{"formula": "P63mc BeO(10-10) on I4/mmm Ba2ZrO4(001)", "xc": "r²SCAN+rVV10", "W_sep [J/m²]": 1.47, "shortest film–substrate distance [Å]": 1.72, "interface dipole (ID) [eV]": 3.14}
{"formula": "rhombohedral NaNO3(10-11)/hexagonal ZnO(11-20) stack", "xc": "r²SCAN+rVV10 with HSE06 band edges", "valence band lineup (NaNO3 measured from ZnO) [eV]": -1.44, "conduction band lineup (NaNO3 measured from ZnO) [eV]": 1.16}
{"formula": "Fm-3m Al(111) on Fm-3m CdO(100)", "xc": "r²SCAN+rVV10 with HSE06 band edges", "remark": "this method failed a lab check: a barrier's change between two metals on one substrate", "n-SBH [eV]": -1.53, "p-SBH [eV]": 2.41}
{"formula": "In0.875Ga0.125As/In0.125Al0.875As0.5Sb0.5 heterojunction, pseudomorphic on GaSb(001)", "xc": "HSE06 with spin–orbit coupling", "conduction band lineup (In0.125Al0.875As0.5Sb0.5 measured from In0.875Ga0.125As) [eV]": 1.17, "valence band lineup (In0.875Ga0.125As measured from In0.125Al0.875As0.5Sb0.5) [eV]": 0.00308, "calculated band gap E_g of In0.875Ga0.125As [eV]": 0.218, "calculated band gap E_g of In0.125Al0.875As0.5Sb0.5 [eV]": 1.39}
{"formula": "cubic KZnF3(110) on a tetragonal TaBO4(100) substrate", "xc": "r²SCAN+rVV10", "W_sep [J/m²]": 1.53, "shortest film–substrate distance [Å]": 2.02, "interface dipole (ID) [eV]": -0.439}
{"formula": "BP(110) with a Ru2Si overlayer", "xc": "r²SCAN", "γ_int [J/m²]": 1.52}
{"formula": "cubic KF(100)/monoclinic YTaO4(001) stack", "xc": "r²SCAN+rVV10 with HSE06 band edges", "valence band lineup (KF measured from YTaO4) [eV]": -1.88, "conduction band lineup (KF measured from YTaO4) [eV]": 0.891}
{"formula": "trigonal HfTe2(0001) on a cubic BeTe(111)A substrate, lattice match 3", "xc": "r²SCAN+rVV10", "remark": "this method failed a lab check: work of separation", "W_sep [J/m²]": 0.432}